KO6Ti2Zr (P21) / r2SCAN+U / atomic volume: 11.5 Å^3/atom
Co2O5V (P-1) / r2SCAN / atomic volume: 9.4 Å^3/atom
Cs3F12Na2Ni2 (Cm) / r2SCAN+U / atomic volume: 16.6 Å^3/atom
URh3Be2 (P6/mmm) / PBE / atomic volume: 14.1 Å^3/atom